When the body-centered cubic Mo(110)/orthorhombic AlTaO$_{4}$(010) interface is calculated with r2SCAN+rVV10, the shortest interfacial contact distance is 2.34 angstrom and the interface dipole (ID) is 1.47 eV. When the tetragonal FePt(101)/rhombohedral AlF$_{3}$(0001) interface is calculated with r2SCAN+rVV10 (remark: this method failed a lab check: work of separation), the work of separation is 0.892 J/m2.